{"formula": "Ni10SnGe", "sg": "C2/m", "xc": "SevenNet-0 (machine-learned potential)", "transverse sound velocity v_t of the polycrystalline aggregate [km/s]": 2.311, "Debye characteristic temperature from elastic data [K]": 342.3}
{"formula": "BeCu2SnSe2S2", "sg": "C2", "xc": "PBEsol", "transverse sound velocity v_t of the polycrystalline aggregate [km/s]": 2.538, "Debye characteristic temperature from elastic data [K]": 314.2}
{"formula": "Ga1 In2 S6 Sc1", "sg": "Pm", "xc": "r²SCAN", "transverse sound velocity v_t of the polycrystalline aggregate [km/s]": 2.179, "Debye characteristic temperature from elastic data [K]": 249.0}
{"formula": "Zr3TiSi4", "sg": "Cm", "xc": "PET-MAD-S 1.6 (machine-learned potential)", "transverse sound velocity v_t of the polycrystalline aggregate [km/s]": 4.077, "Debye characteristic temperature from elastic data [K]": 522.5}
{"formula": "CaAl2O4", "sg": "Cmcm", "xc": "PBEsol", "transverse sound velocity v_t of the polycrystalline aggregate [km/s]": 5.447, "Debye characteristic temperature from elastic data [K]": 850.0}
{"formula": "Ba2 Br1 Cl1 Mg1 S2", "sg": "I4mm", "xc": "SevenNet-0 (machine-learned potential)", "transverse sound velocity v_t of the polycrystalline aggregate [km/s]": 1.685, "Debye characteristic temperature from elastic data [K]": 181.8}
{"formula": "Ba2 Bi1 O5 Sb1", "sg": "P2₁", "xc": "PBEsol", "transverse sound velocity v_t of the polycrystalline aggregate [km/s]": 1.934, "Debye characteristic temperature from elastic data [K]": 246.1}
{"formula": "La1 Na2 S3 Sc1 Se1", "sg": "Pm", "xc": "PBEsol", "transverse sound velocity v_t of the polycrystalline aggregate [km/s]": 2.752, "Debye characteristic temperature from elastic data [K]": 319.7}
{"formula": "B1 Cu2 In1 S4", "sg": "I-4", "xc": "PET-OMAD-S (machine-learned potential)", "transverse sound velocity v_t of the polycrystalline aggregate [km/s]": 2.741, "Debye characteristic temperature from elastic data [K]": 355.5}
{"formula": "Ba1 Ca3 La1 Sr1", "sg": "I4/mmm", "xc": "PET-OMat-S (machine-learned potential)", "transverse sound velocity v_t of the polycrystalline aggregate [km/s]": 1.664, "Debye characteristic temperature from elastic data [K]": 153.7}
{"formula": "Al1 Ga1 In1 P3", "sg": "Cc", "xc": "PBEsol", "transverse sound velocity v_t of the polycrystalline aggregate [km/s]": 3.320, "Debye characteristic temperature from elastic data [K]": 393.7, "direction-averaged hole mass m_h (harmonic mean) [m_0]": 0.242}
{"formula": "Be1 S3 Zn2", "sg": "Imm2", "xc": "PBEsol", "transverse sound velocity v_t of the polycrystalline aggregate [km/s]": 3.359, "Debye characteristic temperature from elastic data [K]": 430.6}
{"formula": "Pb5 S3 Te2", "sg": "C2/m", "xc": "PBEsol", "transverse sound velocity v_t of the polycrystalline aggregate [km/s]": 1.877, "Debye characteristic temperature from elastic data [K]": 203.3}
{"formula": "Cu2 Ga2 Se1 Te3", "sg": "C2", "xc": "r²SCAN", "transverse sound velocity v_t of the polycrystalline aggregate [km/s]": 2.227, "Debye characteristic temperature from elastic data [K]": 249.8}
{"formula": "Li3 Mg1 Pt4 Sc4", "sg": "P-1", "xc": "PET-MAD-S 1.6 (machine-learned potential)", "transverse sound velocity v_t of the polycrystalline aggregate [km/s]": 2.101, "Debye characteristic temperature from elastic data [K]": 270.4}
{"formula": "Fe1 O6 Sn2 Zn1", "sg": "R3", "xc": "PBEsol", "transverse sound velocity v_t of the polycrystalline aggregate [km/s]": 2.678, "Debye characteristic temperature from elastic data [K]": 398.2}